First-principles data

Crystal & Space group & Case & Theory & Remark & Result & lab value \\
\hline
Y2Zn5Si & P21/m, monoclinic & Al(Zn) defect (3-fold site), 1 in 20 & DFT-LDA & doubtful: it includes the strain energy of another functional's geometry & energy of substitution -0.2 eV & - \\
MgHfAs2 & R3m & - & MS1 & - & DOS near E_F (about ±0.4 eV) 0.228 states/eV per atom & - \\
Y6BSe3S2 & C2/m, monoclinic & (010) facet, 5.9 Å film & MVS & - & DOS near E_F (about ±0.2 eV) 0.460 states/eV per atom & - \\
Ti4VIr3 & I4/mmm, tetragonal & - & hybrid DFT (HSE06) & - & DOS near E_F (about ±0.2 eV) 0.188 states/eV per atom & - \\
L12 NbRu3 & Pm-3m & (311) surface, 3.5 Å film & DFT-LDA & - & work function Φ 4.2 eV & - \\
ordered ZrSe0.5S0.5 & Pc, monoclinic & - & DFT-LDA & doubtful: it includes the strain energy of another functional's geometry & mixing energy relative to ZrS and ZrSe in the I41md structure 25.48 meV atom⁻¹ & - \\
Ru2B3 & P63/mmc, hexagonal & Nb(Ru) defect, 1 in 16 & DFT (r2SCAN) & - & energy of substitution 0.5 eV & - \\
SiO2 & Ibam, orthorhombic & Se(O) defect (site 1 of 2), 4.17% Se & DFT (PBEsol) & - & theoretical maximum gap around the Fermi energy 4.005 eV; theoretical ε(lowest unoccupied) − ε(highest occupied) 4.005 eV & undoped SiO2 (phase not stated): band gap = 8.8 eV (approximate value) \\